Computed values

At the optB88-vdW level, Ca1 Ga4 Pd2 Si2 Sr1 [No. 5] shows a density of states within about 0.2 eV of the Fermi level of 0.293 states/eV per atom.
At the SevenNet-l3i5 (machine-learned potential) level, O6 Si1 Sn1 Zn2 [No. 146] shows a shear modulus (Hill average) of 93.34 GPa, a Young's modulus (Hill average) of 241.8 GPa, an elastic constant C11 of 361.0 GPa, an elastic constant C12 of 159.4 GPa, an elastic constant C13 of 119.6 GPa and an elastic constant C33 of 278.2 GPa.